According to r2SCAN meta-GGA, LiCuIBr in P3m1 has a shear modulus (Hill average) of 9.45 GPa, a Young's modulus (Hill average) of 25.44 GPa, an elastic constant C11 of 46.63 GPa, an elastic constant C12 of 25.47 GPa and an elastic constant C13 of 16.70 GPa. At the DFT-LDA level, TiMo2ReTe8 in P-6m2 shows a density of states within about 0.4 eV of the Fermi level of 0.442 states/eV per atom. At the DFT (PBE) level, SrBa2F6 in P-3m1 shows an elastic constant C33 of 91.29 GPa, an elastic constant C44 of 27.91 GPa, a Poisson's ratio (Hill average) of 0.295, a longitudinal speed of sound in a polycrystal of 4.487 km/s, a transverse speed of sound in a polycrystal of 2.421 km/s and an elastic Debye temperature of 298.1 K. At the DFT (PBE) level, Sc5In2N7 in I4/mmm (+0.75% [001] uniaxial strain) shows a volume of 12.0 Å³ per atom.